Calculated properties

formula  system  method  remark  result
amorphous InZnO_x (In/Zn = 1/3)  Zn atom (with a share of the trapped electrons; neighbours O at 1.97, 2.19 and 2.20 Å; nearest metal Zn at 2.45 Å; 2.84 Å from the defect) at interstitial H (charge -1; as a hydroxyl; nearest metals Zn at 2.5 Å, Zn at 2.6 Å, Zn at 2.7 Å, Zn at 2.7 Å and Zn at 2.8 Å)  r2SCAN  such values missed their lab check; a learned potential made the glass; it may ionize in a larger cell; metals trap two of the electrons, and in HSE06 such forms are almost never as stable as charge +1; includes a lasting rearrangement of the glass  ⁶⁷Zn quadrupolar coupling constant C_Q -29.9 MHz; EFG asymmetry parameter η 0.42
amorphous InZnO_x (In/Zn = 1/2)  Zn atom (bonded to 4 O; 3.21 Å from the defect) at interstitial H (charge -1; as H on metal; nearest metals Zn at 1.6 Å, Zn at 1.7 Å, Zn at 3.2 Å, Zn at 3.2 Å and Zn at 3.2 Å)  LAK on r²SCAN geometries  such values missed their lab check; a learned potential made the glass; usually not the lowest form at this charge  ⁶⁷Zn quadrupolar coupling constant C_Q 18.2 MHz
low-density non-crystalline InGaZnO4 (mass density 5.24 g/cm³)  Zn atom (bonded to 4 O; 3.35 Å from the defect) at an O vacancy (charge +2; the missing O was bonded to 1 In, 1 Ga and 1 Zn; nearest metals Ga at 2.4 Å, In at 2.5 Å, Zn at 2.6 Å, Ga at 2.8 Å and Zn at 3.3 Å)  LAK on r²SCAN geometries  such values missed their lab check; a learned potential made the glass; the sign means little, as η is near 1  ⁶⁷Zn quadrupolar coupling constant C_Q 30.6 MHz
amorphous indium gallium zinc oxide with an atomic ratio of In:Ga:Zn = 1:2:1  Zn atom (bonded to 4 O; 3.28 Å from the defect) at interstitial H (charge -1; as H on metal; nearest metals Ga at 1.6 Å, Ga at 2.7 Å, Zn at 2.7 Å, Zn at 3.0 Å and Zn at 3.3 Å)  LAK on r²SCAN geometries  such values missed their lab check; a learned potential made the glass; usually not the lowest form at this charge  ⁶⁷Zn quadrupolar coupling constant C_Q 41.9 MHz
amorphous In-Ga-Zn oxide (In:Ga:Zn = 1:1:4)  Zn atom (bonded to 4 O at 1.92 to 2.06 Å), defect-free, quenched sample 6  r²SCAN with semicore states  such values missed their lab check; a learned potential made the glass  ⁶⁷Zn quadrupolar coupling constant C_Q 18.4 MHz
amorphous GaZnO_x (Ga/Zn = 1/1)  Zn atom (bonded to 4 O; 2.44 Å from the defect) at interstitial H (charge +1; as a hydroxyl; nearest metals Zn at 2.4 Å, Zn at 2.4 Å, Zn at 2.4 Å, Zn at 2.7 Å and Ga at 2.7 Å)  HSE06 on r²SCAN geometries  such values missed their lab check; a learned potential made the glass  ⁶⁷Zn quadrupolar coupling constant C_Q 24.4 MHz
amorphous InZnO_x (In/Zn = 1/5)  Zn atom (neighbours O at 1.94, 1.96, 1.96 and 2.11 Å; nearest metal Zn at 2.72 Å; 2.5 Å from the defect) at an O vacancy (charge +2; the missing O was bonded to 4 Zn; nearest metals Zn at 2.1 Å, Zn at 2.4 Å, Zn at 2.5 Å, Zn at 3.1 Å and Zn at 3.2 Å)  r2SCAN  such values missed their lab check; a learned potential made the glass; includes a lasting rearrangement of the glass  ⁶⁷Zn quadrupolar coupling constant C_Q 20.7 MHz; EFG asymmetry parameter η 0.54
amorphous InZnO_x (In/Zn = 1/1)  Zn atom (bonded to 4 O at 1.92 to 2.09 Å), undefected host, quenched structure no. 7  r²SCAN with semicore states  such values missed their lab check; a learned potential made the glass; the sign means little, as η is near 1  ⁶⁷Zn quadrupolar coupling constant C_Q -23.5 MHz
amorphous GaZnO_x (Ga/Zn = 1/2)  Zn atom (neighbours O at 1.90, 1.95, 2.01 and 2.11 Å; nearest metal Zn at 3.18 Å; 3.47 Å from the defect) at interstitial H (charge +1; as a hydroxyl; nearest metals Ga at 2.5 Å, Zn at 2.5 Å, Zn at 2.8 Å, Ga at 3.0 Å and Zn at 3.3 Å)  LAK on r²SCAN geometries  such values missed their lab check; a learned potential made the glass; includes a lasting rearrangement of the glass  ⁶⁷Zn quadrupolar coupling constant C_Q -21.7 MHz; EFG asymmetry parameter η 0.67
amorphous GaZnO_x (Ga/Zn = 2/1)  Zn atom (bonded to 3 O at 1.91 to 1.96 Å), undefected host, quenched structure no. 4  r²SCAN with semicore states  such values missed their lab check; a learned potential made the glass  ⁶⁷Zn quadrupolar coupling constant C_Q 45.1 MHz
amorphous indium gallium zinc oxide with an atomic ratio of In:Ga:Zn = 3:2:1  Zn atom (bonded to 4 O at 1.88 to 2.03 Å), undefected host, quenched structure no. 5  LAK on r²SCAN geometries  such values missed their lab check; a learned potential made the glass  ⁶⁷Zn quadrupolar coupling constant C_Q -22.8 MHz
amorphous indium gallium zinc oxide with an atomic ratio of In:Ga:Zn = 2:1:2  Zn atom (bonded to 4 O; 2.56 Å from the defect) at interstitial H (charge +1; as a hydroxyl; nearest metals Zn at 2.5 Å, Zn at 2.6 Å, In at 2.8 Å, In at 2.8 Å and In at 3.2 Å)  LAK on r²SCAN geometries  such values missed their lab check; a learned potential made the glass; includes a lasting rearrangement of the glass  ⁶⁷Zn quadrupolar coupling constant C_Q 28.0 MHz
amorphous In-Zn oxide (In:Zn = 2:1)  Zn atom (bonded to 4 O; 3.92 Å from the defect) at interstitial H (charge -1; as a hydroxyl; nearest metals Zn at 2.3 Å, Zn at 2.4 Å, Zn at 2.7 Å, In at 2.7 Å and In at 3.0 Å)  r2SCAN  such values missed their lab check; a learned potential made the glass; it may ionize in a larger cell; metals trap two of the electrons, and in HSE06 such forms are almost never as stable as charge +1  ⁶⁷Zn quadrupolar coupling constant C_Q -15.8 MHz; EFG asymmetry parameter η 0.83
amorphous In-Ga-Zn oxide (In:Ga:Zn = 1:3:2)  Zn atom (bonded to 4 O; to 5 O without the defect; 2.74 Å from the defect) at interstitial H (charge -1; as a hydroxyl; nearest metals Ga at 2.3 Å, Zn at 2.4 Å, Zn at 2.7 Å, In at 2.8 Å and Ga at 2.8 Å)  LAK on r²SCAN geometries  such values missed their lab check; a learned potential made the glass; metals trap two of the electrons, and in HSE06 such forms are almost never as stable as charge +1; includes a lasting rearrangement of the glass  ⁶⁷Zn quadrupolar coupling constant C_Q 19.7 MHz
amorphous In-Zn oxide (In:Zn = 5:1)  Zn atom (bonded to 4 O; 2.75 Å from the defect) at an O vacancy holding one H (charge -1; as H on metal; the missing O was bonded to 3 In; nearest metals In at 1.7 Å, In at 2.0 Å, In at 2.3 Å, In at 2.9 Å and Zn at 3.4 Å)  HSE06 on r²SCAN geometries  such values missed their lab check; a learned potential made the glass; the structure isn't a minimum in HSE06; it may ionize in a larger cell; metals trap two of the electrons, and in HSE06 such forms are almost never as stable as charge +1  ⁶⁷Zn quadrupolar coupling constant C_Q -19.0 MHz
amorphous GaZnO_x (Ga/Zn = 1/5)  Zn atom (bonded to 3 O and 1 H; to 4 O without the defect; 1.65 Å from the defect) at an O vacancy holding one H (charge -1; as H on metal; the missing O was bonded to 4 Zn; nearest metals Zn at 1.9 Å, Zn at 2.0 Å, Zn at 2.1 Å, Zn at 2.2 Å and Zn at 3.4 Å)  HSE06 on r²SCAN geometries  such values missed their lab check; a learned potential made the glass; it may ionize in a larger cell; metals trap two of the electrons, and in HSE06 such forms are almost never as stable as charge +1; the sign means little, as η is near 1  ⁶⁷Zn quadrupolar coupling constant C_Q 15.1 MHz